compound  space group  case  theory  remark  result
MnAu3S4  I-42m  -  WC  -  N(E) within ~0.4 eV of EF 0.500 states/eV per atom; spin polarisation near the Fermi level 42.90 %; maximum site-projected spin moment 2.217 μ_B
Cu2HgPbS4  I-42m  at 1 GPa  DFT (r2SCAN)  -  unit-cell parameter a 5.600 Å; c-axis lattice parameter 11.16 Å; density 6.293 g/cm³; average nearest-neighbor distance 2.359 Å; min. S–1NN distance 2.287 Å; largest S–ligand distance in the first coordination shell 2.591 Å
MgHfAg4  Cmmm  -  HSE03  -  bulk modulus K 98 GPa
In5Al2As5P2  R3m  -  DFT (LDA)  -  average volume per atom 25.3 A^3/atom
InBPAs  Pmm2  -  DFT (PBEsol)  -  lowest q = 0 optical phonon frequency ν_opt (minus sign if imaginary) 76.47 cm^-1
Cs2PbH4  I4/mmm  -  PBEsol+SOC  -  C44 6.24 GPa; Poisson's ratio (Hill) 0.260; aggregate compressional wave velocity VP 2.491 km/s; isotropic aggregate VS 1.419 km/s; Debye temperature from elastic wave velocities 166.0 K
Rb2NaP  P63/mmc  +1.5% biaxial strain in the (0001) plane  DD-RSH-CAM  -  theoretical min. direct gap 1.115 eV
In7N2P5  R3m  -  DFT (LDA)  doubtful: it includes the strain energy of another functional's geometry  formation enthalpy -0.08 eV per atom
ordered Sn0.25Si0.25Ge0.5  R3m  +3% biaxial strain in the (0001) plane  rev-vdW-DF2  -  average volume per atom 26.9 A^3/atom
ordered WReTe0.5S0.5Se3  Pm  -  r2SCAN+rVV10  -  average volume per atom 20.9 A^3/atom
SrZn3Si  I4mm  -  BLYP  doubtful  N(E) within ~0.2 eV of EF 0.316 states/eV per atom
BaYZn2Ge2  P-3m1  -  vdW-DF3-opt2  -  theoretical energy gap 0.00 eV
Mg4Cu3Ga  P4/mmm  on the lattice of Mg4Au3Ga  MS-B86bl  doubtful  N(E) within ~0.2 eV of EF 0.342 states/eV per atom
Pb3TeSe8  R-3m  -  rVV10  without LO-TO splitting  ω_max(Γ) 158 cm^-1
CsCaP  P4/nmm  +1% biaxial strain in the (001) plane, other dimensions held  hybrid DFT (HSE06)  -  theoretical min. direct gap 2.639 eV
VWP2  P-3m1  -  SOGGA  -  N(E) within ~0.4 eV of EF 0.413 states/eV per atom
BaPdO3  P63mc  -  OFR2  -  average volume per atom 14.8 A^3/atom
Mg4NbS4O  Cm  -  hybrid DFT (HSE06)  -  formation enthalpy -1.37 eV per atom
CdInGaSe2Te2  C2  -  DFT (PBEsol)  doubtful  average ε∞ 9.060; directionally averaged long-wavelength refractive index 3.010
Sn6SiC  P3m1  -  DFT (PBEsol)  without LO-TO splitting  ω_max(Γ) 522 cm^-1
MgCd5ZnTe7  R3m  -  r2SCAN+rVV10  -  average volume per atom 33.5 A^3/atom
ScNi5  F-43m  -  DFT (PBEsol)  -  N(E) within ~0.2 eV of EF 1.427 states/eV per atom; arithmetic mean of the Voigt and Reuss shear moduli 87.83 GPa; Young's modulus E in the Hill approximation 227.7 GPa; C11 286.9 GPa; C12 136.3 GPa; C44 97.33 GPa
BiSb3STe5  Pm  -1.2% uniaxial strain along [001]  SevenNet-0+D3(BJ) (machine-learned potential)  without LO-TO splitting  ω_max(Γ) 172 cm^-1
NbTi3N4  Pmmm  -  MACE-MPA-0 (machine-learned potential)  without LO-TO splitting  ω_max(Γ) 562 cm^-1